Computed values

crystal; symmetry; system; functional; remark; result
the gas-phase reaction Sn(NHMe)4 → SnH(NHMe)3 + HN=CH2; -; -; transition-state theory on ωB97M-V//PBE0-D3(BJ); not checked against measurements; "log10 of the high-pressure-limit unimolecular rate constant k∞ in s⁻¹ at 200 °C -12.9; log10 of the high-pressure-limit unimolecular rate constant k∞ in s⁻¹ at 300 °C -8.3; log10 of the high-pressure-limit unimolecular rate constant k∞ in s⁻¹ at 400 °C -5.1"
an isolated pair of neutral C and Ar atoms; -; lowest electronic state found, positive if the Ar end is positive; scalar-relativistic r²SCAN; -; "dipole moment at R = 1.4 Å 4.02 D; dipole moment at R = 1.5 Å 3.85 D; dipole moment at R = 1.6 Å 3.59 D; dipole moment at R = 1.8 Å 2.92 D; dipole moment at R = 2 Å 2.25 D; dipole moment at R = 2.2 Å 1.67 D"
Ca2Ni12As7; P-6; r2SCAN structure; HSE; -; "ρλ along the a axis at constant λ 31.2 ×10⁻¹⁶ Ω m²; c-axis ρ₀λ figure of merit in the constant-mean-free-path approximation 9.62 ×10⁻¹⁶ Ω m²; ρλ product (constant mean free path, from the direction-averaged conductivity) 17.9 ×10⁻¹⁶ Ω m²"
Mo thermal ALD on Mo(110) (precursor: Mo(allyl)Cp(CO)2, reactant: H2); -; doses: 10 Pa for 2 s then 100 Pa for 10 s, with 5 s purges; a mean-field microkinetic model on optB88-vdW//rev-vdW-DF2 (worse than guessing on published processes); "this model missed its lab check; the precursor already loosens a ligand as it lands; the model has no sink for the precursor's carbon, so any that stays limits growth; no growth of Mo, with solid C favoured; that may be false, as this functional puts deposition too far uphill"; "net growth per cycle (GPC) of Mo at 100 °C 0.00 atoms/nm²; net growth per cycle (GPC) of Mo at 200 °C 0.00 atoms/nm²; net growth per cycle (GPC) of Mo at 300 °C 0.00 atoms/nm²; net growth per cycle (GPC) of Mo at 400 °C 0.00 atoms/nm²"
cleavage of hydrogen from surface-bound SiH2N(CH3)2, with SiHN(CH3)2 and H both staying adsorbed, on Mo5Si3(110) terminated by silicon; -; -; r²SCAN+rVV10//rev-vdW-DF2; not checked against measurements; reaction energy for separately adsorbed reactants and products -0.24 eV
Al2O3 on the cation-terminated (001) face of In0.5Ga0.5As; -; "Al atom (bonded to 5 O at 1.74 to 2.13 Å; 3.5 Å from the defect's centre; 5.2 Å into the amorphous Al2O3 from the interface) at an O vacancy (charge +2; 5.8 Å into the amorphous Al2O3 from the interface) in a stack"; HSE; "one small model of the interface; the alloy is an ordered stand-in; atoms move off their sites"; IAO atomic charge of aluminum in the electronic ground state 1.33 e
OH-terminated α-cristobalite SiO2(101) (single silanols, 4.9 nm⁻²); -; ordered monolayer of the aminosilane C11H19NSi (O-H* + R-SiMe2(NMe2) → O-SiMe2R* + HNMe2, R = benzyl), grafting density 2.45 molecules/nm², 2 per simulation cell; r²SCAN+rVV10 on rev-vdW-DF2 geometries; not checked against measurements; ΔE_rxn per molecule (vs uncoated surface + gas, negative if favourable) -1.17 eV
the gas-phase dissociative ionization e⁻ + Se(OH)(OiPr) → Se(OiPr) + OH⁺ + 2 e⁻; -; -; r²SCAN-D4//ωB97X-D3(BJ); not checked against measurements; thermodynamic threshold energy at 0 K 15.75 eV
Rh adatom on Ir(111); -; without surface reaction; r²SCAN+rVV10; this method missed its lab check; E_bind vs. free atom (> 0 if bound) 4.49 eV
HfSiO4 glass; -; reaction Hf-O + H2O → Hf-OH + H-O of one molecule with one Hf-O bond, for cleavage of one typical Hf–O bond of length 1.98 Å, Hf center bound to 6 O, departing O bound to 1 Si and 1 Hf, Hf–O–Si angle 134°; r²SCAN+rVV10; "this method missed its lab check on reaction energies; a learned potential made the glass; other bonds change too; the search is unsure in glasses with a metal; the attacked bond doesn't fully break"; "reaction Gibbs energy at 25 °C and 1 bar partial pressure of each gas 0.52 eV; reaction Gibbs energy at 400 °C and 1 bar partial pressure of each gas 1.15 eV; reaction Gibbs energy at 900 °C and 1 bar partial pressure of each gas 1.95 eV"
H/Ge(100)-(2×1) with H-Ge-Ge-H dimers; -; etch step (*Ge)2(*GeH)GeF + HF(g) + NH3(g) → (*Ge)2GeF2 + *GeH2 + NH3(g) (HF breaking the Ge-Ge dimer bond, with NH3 as the proton's relay), periodic slab with a lateral area of 1.28 nm²; RPBE//r²SCAN+rVV10; not checked against measurements; "ΔE_ads of the co-adsorbed reactant pair (negative if favorable) -0.50 eV; ΔE (separated reactants → separated products) -0.16 eV; energy of reaction from infinitely separated reactants to surface-bound products prior to desorption -0.08 eV; desorption energy E_des of the volatile product -0.08 eV"
monoclinic HfO2; P21/c; Sc on Hf's site next to Si on Hf's site, charge -1, C1 symmetry, local vibrational mode: the 2nd highest of 2, mainly a stretch of O-Si; PBEsol at r²SCAN's lattice; "its lab check passed, but had no case like this; may lie within the host's longitudinal optical band"; wave number within the harmonic approximation 823 cm⁻¹
amorphous In-Ga-Zn oxide (In:Ga:Zn = 2:1:2); -; "O atom (bonded to 2 Ga and 1 Zn; 3.78 Å from the defect) at interstitial H (charge -1; as a hydroxyl; nearest metals Zn at 2.4 Å, Ga at 2.5 Å, Ga at 2.6 Å, In at 2.8 Å and Ga at 2.8 Å)"; r²SCAN; "not checked against measurements; a learned potential made the glass; the structure isn't a minimum in HSE06; it may ionize in a larger cell; metals trap two of the electrons, and in HSE06 such forms are almost never as stable as charge +1; includes a lasting rearrangement of the glass; without the cell's charged background, about 0.2 eV higher per unit of positive charge; with the core hole its sign may differ"; "initial-state ΔBE(O 1s) vs. the O mean in the defect-free film -0.19 eV; change in the atom's initial-state O 1s binding energy on introducing the defect -0.30 eV"
wurtzite Al0.75Sc0.25N alloyed with Y at 16.7% of the cation sites; -; (0001) thin film, in-plane biaxial strain -3%, one Al28Sc12Y8N48 quasirandom supercell, homogeneous ferroelectric switching along the path through the planar h-BN-like configuration; GGA-PBEsol; "the same calculation in r2SCAN+rVV10 missed its lab check; real films switch at far lower fields"; "intrinsic coercive field for forward switching, from the steepest slope of the energy path 43.3 MV/cm; intrinsic E_c from the steepest slope of the path (backward) 42.2 MV/cm"
AlH(CH3)2F adsorbed on Al-terminated Al3Ta(110); -; -; r²SCAN+rVV10//rev-vdW-DF2; the same calculation in rev-vdW-DF2 missed its lab check; formation energy ΔE_f with respect to solid aluminum and gaseous CH4, HF and H2 -1.88 eV
a 2-atom Ni cluster on bare β-Si3N4(0001); -; lowest form found, unreacted with the surface; GGA-PBEsol; "the same calculation in r2SCAN+rVV10 missed its lab check; the surface is metastable, as it has a lower form"; "energy per atom to break the cluster up completely into isolated adatoms on the surface -0.04 eV; ΔE for detaching one adatom to infinite separation on the surface -0.08 eV; ΔE per atom relative to bulk metal 0.38 eV; energy released per atom on forming the adsorbed cluster from free gas-phase atoms (positive if exothermic) 5.08 eV"
elementary step Ti(CH2)Cl3* → TiCl3* + CH2* on Al-terminated γ-phase TiAl(110); -; -; rev-vdW-DF2; this method puts whole depositions too far uphill; reaction energy for separately adsorbed reactants and products -0.27 eV
a shorted capacitor of tetragonal (P4mm) BaTiO3 (001) between Pt(001) electrodes; -; 16 cation planes thick, ending in TiO2 below and BaO above, fcc Pt strained to fit the film, abrupt single-domain model, polarized toward the top interface, reached by spontaneous reversal from the opposite polarity; r²SCAN+rVV10; not checked against measurements; "zero-field P_⊥ of the film-center structure 38.8 μC cm⁻²; electric displacement field at the center of the film 39.9 μC cm⁻²; out-of-plane lattice strain in the center of the film relative to bulk under the same in-plane strain 0.3 %; average out-of-plane polar cation–anion displacement in the bulk 0.14 Å"
zinc-blende boron phosphide; F-43m; As-for-B substitution (As(B)), charge state +1, 1 unpaired electron, free-carrier scattering neglected, defect concentration 1 × 10²⁰ cm⁻³; PBEsol (partly with r²SCAN force constants) + T-matrix and Boltzmann transport; "the same calculation in r2SCAN missed its lab check on dopants that give free carriers; leaves out scattering by the defect's spin or reorientation; from a small supercell, whose images affect the defect strongly"; "avg. phonon-defect relaxation rate 1/τ_def (f = 1.5 THz) 0.32 ns⁻¹; avg. phonon-defect relaxation rate 1/τ_def (f = 2 THz) 1.3 ns⁻¹; avg. phonon-defect relaxation rate 1/τ_def (f = 3 THz) 23 ns⁻¹; avg. phonon-defect relaxation rate 1/τ_def (f = 4 THz) 540 ns⁻¹; avg. phonon-defect relaxation rate 1/τ_def (f = 6 THz) 71 ns⁻¹; avg. phonon-defect relaxation rate 1/τ_def (f = 8 THz) 98 ns⁻¹"
a-TiO2 with a surface OH coverage of 4.1 per nm²; -; "reaction O-H* + Hf(NMe2)4 → O-Hf(NMe2)3* + HNMe2 (Hf(NMe2)4 = tetrakis(dimethylamido)hafnium) at a full inhibitor layer of acetylacetone (enol) (bound by Hacac + OH* → C5H7O2* + H2O; 2.0 per nm²), 1.46 nm² surface unit cell, gas-phase pressure of 10 Pa"; transition-state theory on optB88-vdW//r²SCAN+rVV10; "not checked against measurements; one patch of a glass that a learned potential made; with estimated vibrations"; "lg(r_net / s⁻¹) per site, competing pathways excluded, T = 150 °C 0.8; lg(r_net / s⁻¹) per site, competing pathways excluded, T = 250 °C -0.7; lg(r_net / s⁻¹) per site, competing pathways excluded, T = 350 °C -1.7"
the gas-phase reaction SiF(OMe)3 → Si(OMe)3 + F; -; -; a collision-limit estimate on CCSD(T)//PBE0-D3(BJ); not checked against measurements; "log10 of an upper bound on the high-pressure rate constant in s⁻¹ at 200 °C -58.2; log10 of an upper bound on the high-pressure rate constant in s⁻¹ at 300 °C -45.0; log10 of an upper bound on the high-pressure rate constant in s⁻¹ at 400 °C -35.7"
Ru(dmbd)(CO)3 adsorbed on Ru(0001) precovered with 3.8 NH per nm²; -; 1.59 nm² cell, dmbd: 2,3-dimethylbutadiene; optB88-vdW//rev-vdW-DF2; the same calculation in rev-vdW-DF2 missed its lab check on clean surfaces; E_ads (negative if bound) -2.99 eV
ionizing collision of an electron with a free TeO2F molecule producing TeO2 + F⁺ + 2e; -; -; ωB97M-V//ωB97X-D3(BJ); "not checked against measurements; unsure, as CCSD(T) disagrees"; thermodynamic threshold energy at 0 K 20.01 eV
gas-phase ion-pair formation e⁻ + SiHMe2 → SiMe2⁺ + H⁻ + e⁻; -; -; CCSD(T)//ωB97X-D3(BJ); not checked against measurements; thermodynamic threshold energy at 0 K 9.91 eV
elementary step Ti(NH)I3* → TiNI3* + H* at the N/Ti-terminated (100) surface of TiN; -; -; harmonic transition-state theory on rev-vdW-DF2; this method missed its lab check on barriers; "log10(k_f/s⁻¹) at 200 °C -2.6; log10(k_f/s⁻¹) at 300 °C 0.1; log10(k_f/s⁻¹) at 400 °C 1.9; log10 of the reverse rate constant in s⁻¹ at 300 °C, per site at unit coverages 8.0"
O at the Σ5(001) twist GB in fcc Rh; -; occupying Rh lattice sites, 1.38 solutes per nm²; r²SCAN + Landauer transport; "this method missed its lab check on pure metals' clean boundaries; the solute changed the boundary's structure; may not be converged"; "excess specific resistance relative to the clean boundary 0.045 fΩ m²; RA product 0.444 fΩ m²; mean electron reflectance 51.4 %; Landauer conductance divided by cross-sectional area 1.158 ×10¹⁵ S/m²"
H + TaF5 → HF + TaF4 (abstraction, gas phase); -; -; ωB97M-V//ωB97X-D3(BJ); "this method missed its lab check on transition metals' reaction enthalpies; strong spin-orbit coupling is left out"; "Δ_rH(298 K) 11.7 kJ mol⁻¹; Δ_rG(100 °C, 1 bar) -6.9 kJ mol⁻¹; Δ_rG(200 °C, 1 bar) -11.8 kJ mol⁻¹; Δ_rG(300 °C, 1 bar) -16.5 kJ mol⁻¹; Δ_rG(400 °C, 1 bar) -21.0 kJ mol⁻¹"
Ti(0001) with adsorbed AlCl3 and no other surface species or termination layer; -; associative (non-dissociative) adsorption at 0.84 nm⁻²; r²SCAN+rVV10; "this method missed its lab check; may include a change of the slab's magnetic state; the slab's magnetism is unchecked; the slab's magnetism is probably much exaggerated; at best metastable, as a reacted form is lower in r2SCAN+rVV10"; adsorption energy per half Al2Cl6 molecule consumed, free Al2Cl6 as reference -2.46 eV
clean Si(001)-(2×1) surface; -; "reaction Sb (second layer) + Si (top layer) → Sb (top layer) + Si (second layer) (direct exchange between the top two layers; the two bonded atoms swap places directly, with no adatom or vacancy to help), 2.36 nm² slab cell"; transition-state theory on r²SCAN+rVV10; "not checked against measurements; a bare dimer is flat rather than buckled in some state; its electronic state is in doubt"; "common logarithm of the reaction rate constant over the barrier (s⁻¹) at T = 400 °C 7.2; common logarithm of the reaction rate constant over the barrier (s⁻¹) at T = 600 °C 8.6; common logarithm of the reaction rate constant over the barrier (s⁻¹) at T = 800 °C 9.5; common logarithm of the reaction rate constant over the barrier (s⁻¹) at T = 1000 °C 10.1"
gaseous MoCpBr; -; name: bromo(cyclopentadienyl)molybdenum; r²SCAN-D4//ωB97X-D3(BJ); not checked against measurements; "vertical ionization energy 6.61 eV; AIE 6.42 eV; electron affinity (vertical) 0.75 eV; EA_ad 0.81 eV; vertical detachment energy of the anion 0.79 eV"
Al-doped InGaZnO4 (R3m, 25% of Zn sites substituted, 3.1×10²¹ cm⁻³); -; ordered uncharged dopants in a crystal with separate gallium and zinc layers, r2SCAN-optimized lattice of the undoped material, spin-orbit effects ignored; HSE06 on r²SCAN geometries; not checked against measurements; "free electrons per dopant 1; calculated undoped band-gap energy E_g0 2.996 eV"
monoclinic InGaZnO4 (IGZO); P2/m; Li–N complex (Li(Zn)–N(O)), cation-ordered phase, lowest-total-energy configuration at each defect charge; r²SCAN; "its two charges lie on unlike sites or axes; not checked against measurements"; "(3+/-) thermodynamic transition level above the valence band edge 0.26 eV; dε(+3/-1)/dP, referenced to the VBM -25 meV/GPa; d[E_C − ε(+3/-1)]/dP 45 meV/GPa"